DFT results

| compound | system | theory | remark | maximum Gibbs energy rise from the reactants or any minimum to a later transition state at 25 °C [kJ/mol] | log10 k (Eyring, per bond, k in s⁻¹, 25 °C, 1 M etchant) |
|---|---|---|---|---|---|
| the aqueous cleavage of the Si-Br bond of SiH2(SiH3)-Br (a cluster model of silicon after a halogen's etch) by water (helped by HF) | 3 further explicit waters, etchant at 1 mol/L, associative path | PBE0-D3(BJ)/SMD//B3LYP-D4 | this method missed its lab check; another of the molecules may react from a side branch more easily; rough, as its top isn't a saddle | 32.0 | 7.2 |